DFT results

- Pt4Co (I4/m): SevenNet-l3i5 (machine-learned potential) mean atomic volume 14.9 A^3/atom
- Ba2Pd4As2BiSb (Cmcm): r2SCAN mean atomic volume 23.5 A^3/atom
- Fe2PtNi4 (Cm): r2SCAN mean atomic volume 11.8 A^3/atom
- Nb4AuSiC2 (P-6m2): r2SCAN mean atomic volume 14.5 A^3/atom